DFT results

tetragonal TbMn4Al8 (101) in I4/mmm, No. 139, top layer half a plane of Al, then TbMn2Al2
functional: r2SCAN
work function: 3.96 eV

orthorhombic Rh2GeSb (011) in Pmc21, No. 26, top layer Sb, then RhSb
functional: r2SCAN
work function: 4.85 eV

monoclinic Hf5NbC6 (10-1) in C2/m, No. 12, top layer Hf5NbC6, then Hf5NbC6
functional: r2SCAN
work function: 3.76 eV

YFeCoB2 in I-4m2, (001) surface, ending in Y over B
functional: r2SCAN
work function: 3.57 eV

cubic AlTa3N4 (100) in Pm-3m, No. 221, top layer Ta2N2, then AlTaN2
functional: r2SCAN
work function: 2.63 eV

tetragonal Ru2Sn3 (001), top layer half a plane of RuSn2, then Ru
functional: r2SCAN
work function: 4.49 eV

tetragonal ErCoGa5 (101) in P4/mmm, No. 123, top layer Er, then Ga
functional: r2SCAN
work function: 3.00 eV

trigonal Sr3CrTi2O9 (10-10) in P-3m1, No. 164, top layer half a plane of O, then SrTiO
functional: r2SCAN
work function: 5.67 eV

BaMg4Zn in Pmma, (101) surface, ending in Ba over Mg
functional: r2SCAN
work function: 2.62 eV

monoclinic Ni4Ge3Si (10-1) in P21/m, No. 11, top layer Ge, then Ni
functional: r2SCAN
work function: 4.73 eV

trigonal BiFeIrO6 (10-10) in P-31c, No. 163, top layer BiO2 (out of BiIrO4), then IrO2 (out of BiIrO4) and 2 O
functional: r2SCAN
work function: 4.82 eV

tetragonal ScNiCuSi2 (101) in I-4m2, No. 119, top layer Sc, then Ni
functional: r2SCAN
work function: 2.86 eV

delta-VN (210), top layer VN, then VN
functional: r2SCAN
work function: 3.66 eV
observed: VN (Fm-3m): work function 3.56 eV

C14 TaCo2 in P63/mmc, (10-11) surface, ending in half a plane of Ta over 2 Co
functional: r2SCAN
work function: 4.50 eV

Y2Ni2In in Cmmm, (010) surface, ending in In over Y
functional: r2SCAN
work function: 4.15 eV

Y2FeCoGe2C in Cm, (100) surface, ending in Ge over Co
functional: r2SCAN
work function: 4.70 eV